DFT results

crystal, system, functional, remark, shortest bond length C-H [Å], longest bond length C-H [Å], bond length C-C [Å], bond length C-Ru [Å], height above the adsorbate-free surface's top heavy atom [Å]
α-cristobalite SiO2(101) with 4.9 single silanols per nm², "C atom (in C7H11Ru; bonded to 2 H, C and Ru; one of 2 alike) of the adsorbed product of the step O-H* + Ru(EtCp)(dmpd) → O-Ru(dmpd)* + EtCpH (dmpd = 2,4-dimethylpentadienyl), coverage 0.61 per nm²", r²SCAN+rVV10, the product may have lower forms, 1.08, 1.09, 1.43, 2.10, 2.3